Within HSE06, rubidium thallium bromide (RbTl2Br3) (Immm, no. 71) is found to have a calculated Eg^dir of 3.66 eV, a calculated Eg (with SOC) of 3.36 eV and a calculated minimum direct band gap with spin-orbit coupling of 3.36 eV.

Within HSE06, rubidium zinc nickel fluoride (Rb2ZnNiF6) (Fm-3m, no. 225) is found to have a calculated Eg^dir of 6.15 eV.

Within HSE06, aluminum niobium bromide (AlNbBr8) (Cmcm, no. 63) is found to have a calculated Eg^dir of 2.47 eV and a calculated Eg (with SOC) of 2.40 eV.

C12H16Cl4N2O6Pd (P-1, no. 2) was studied in r2SCAN+rVV10, where its calculated Eg^dir equals 1.96 eV.

C14H9BrN2 (P2_1, no. 4) was studied in HSE06, where its calculated Eg^dir equals 3.30 eV and its calculated Eg (with SOC) equals 3.23 eV.

C12H14N4O6Zn (P-1, no. 2) was studied in HSE06, where its calculated Eg^dir equals 4.07 eV and its calculated Eg (with SOC) equals 3.98 eV.

Within HSE06, Tl2NiCl3F (Immm, no. 71) is found to have a calculated Eg^dir of 3.39 eV and a calculated Eg (with SOC) of 3.36 eV.

Within r2SCAN, sodium gadolinium tungsten oxide (NaGdW2O8) (I-4, no. 82) is found to have a calculated Eg^dir of 4.40 eV and a calculated Eg (with SOC) of 4.28 eV.

Within r2SCAN+U+rVV10, cesium lead nickel bromide (Cs2PbNiBr6) (Fm-3m, no. 225) is found to have a calculated Eg^dir of 2.16 eV and a calculated Eg (with SOC) of 1.92 eV.

C12H13BrO2 (C2, no. 5) was studied in HSE06, where its calculated Eg^dir equals 5.07 eV and its calculated Eg (with SOC) equals 5.05 eV.

rubidium potassium tungsten sulfide (Rb2KWS4) (I-4, no. 82) was studied in HSE06, where its calculated Eg^dir equals 1.05 eV.

Within HSE06, NaLiBaGeS4 (I-4, no. 82) is found to have a calculated Eg^dir of 3.54 eV and a calculated Eg (with SOC) of 3.54 eV.

Within HSE06, KSrBiHfO6 (F-43m, no. 216) is found to have a calculated Eg^dir of 3.28 eV, a calculated Eg (with SOC) of 3.28 eV and a calculated minimum direct band gap with spin-orbit coupling of 3.33 eV.

Within HSE06, SbBO4 (I4_1/amd, no. 141) is found to have a calculated Eg^dir of 3.56 eV, a calculated Eg (with SOC) of 3.53 eV and a calculated minimum direct band gap with spin-orbit coupling of 3.57 eV.

Within r2SCAN+rVV10, C6H4F2O (P212121) is found to have a calculated Eg^dir of 4.58 eV.

Within r2SCAN+rVV10, cesium copper chloride (Cs2CuCl4) (Pnma, no. 62) is found to have a calculated Eg^dir of 0.73 eV.

Within HSE06, CsLiPu2F8 (P2/m) is found to have a calculated Eg^dir of 3.59 eV.

Within HSE06, potassium sodium tin bromide (K3Na3SnBr8) (R-3m, no. 166) is found to have a calculated Eg^dir of 4.12 eV, a calculated Eg (with SOC) of 3.77 eV and a calculated minimum direct band gap with spin-orbit coupling of 4.05 eV.

thallium gold selenide (TlAuSe) (Pmma, no. 51) was studied in HSE06, where its calculated Eg^dir equals 0.96 eV, its calculated Eg (with SOC) equals 0.07 eV and its calculated minimum direct band gap with spin-orbit coupling equals 0.78 eV.

Within HSE06, lithium barium holmium sulfide (LiBaHoS3) (Cmcm, no. 63) (remark: 4f levels left out) is found to have a calculated Eg^dir of 2.90 eV.

lanthanum zinc selenide (La2ZnSe4) (Fd-3m, no. 227) was studied in HSE06, where its calculated Eg^dir equals 0.99 eV, its calculated Eg (with SOC) equals 0.85 eV and its calculated minimum direct band gap with spin-orbit coupling equals 0.85 eV. When La2ZnSe4 (phase not stated) is measured, the band gap is 1.86 eV.

Within HSE06, rubidium potassium hydride (Rb5KH6) (C2/m, no. 12) is found to have a calculated Eg^dir of 3.97 eV and a calculated Eg (with SOC) of 3.97 eV.

Within HSE06, Tl2UO2Cl4 (C2/m) is found to have a calculated Eg^dir of 3.53 eV, a calculated Eg (with SOC) of 3.19 eV and a calculated minimum direct band gap with spin-orbit coupling of 3.23 eV.

Pb5SeS4 (C2/m, no. 12) was studied in HSE06, where its calculated Eg^dir equals 0.79 eV, its calculated Eg (with SOC) equals 0.27 eV and its calculated minimum direct band gap with spin-orbit coupling equals 0.27 eV.

Within HSE06, C13H11Br2NO3S2 (P-1, no. 2) is found to have a calculated Eg^dir of 2.52 eV and a calculated Eg (with SOC) of 2.49 eV.

lanthanum silver telluride (LaAgTe2) (P2_1/c, no. 14) was studied in HSE06, where its calculated Eg^dir equals 1.95 eV, its calculated Eg (with SOC) equals 1.73 eV and its calculated minimum direct band gap with spin-orbit coupling equals 1.73 eV.

Within r2SCAN+U+rVV10, potassium copper manganese bromide (K2CuMnBr6) (I4/m, no. 87) is found to have a calculated Eg^dir of 0.41 eV.

Within HSE06, Mg5Te4Se (P3m1, no. 156) is found to have a calculated Eg^dir of 2.71 eV, a calculated Eg (with SOC) of 2.42 eV and a calculated minimum direct band gap with spin-orbit coupling of 2.42 eV.

cesium promethium actinium selenide (Cs3PmAc2Se6) (C2/m, no. 12) was studied in HSE06 (remark: 4f levels left out), where its calculated Eg^dir equals 3.19 eV, its calculated Eg (with SOC) equals 2.83 eV and its calculated minimum direct band gap with spin-orbit coupling equals 3.05 eV.

La2TeF4 (R-3m, no. 166) was studied in HSE06, where its calculated Eg^dir equals 3.22 eV, its calculated Eg (with SOC) equals 2.94 eV and its calculated minimum direct band gap with spin-orbit coupling equals 2.94 eV.

potassium iron oxide (K14Fe4O13) (P2_1/c, no. 14) was studied in HSE06, where its calculated Eg^dir equals 3.41 eV.

NaU(SO4)2·H2O (P3_221, no. 154) was studied in HSE06, where its calculated Eg^dir equals 3.42 eV.